Si3N4 on the polar faces of GaN, N atom (bonded to 3 Si at 1.71 to 1.77 Å; 3.6 Å from the defect's centre; 5.3 Å into the amorphous Si3N4 from the interface at the N face (000-1) of GaN) at an N vacancy (charge +1; 3.7 Å into the amorphous Si3N4 from the interface at the Ga face (0001) of GaN) in a stack
functional: hybrid DFT (HSE06)
remark: one small model of the interface; includes a wider rearrangement of the stack; a lower structure may be missing
ground-state IAO charge of N: -1.12 e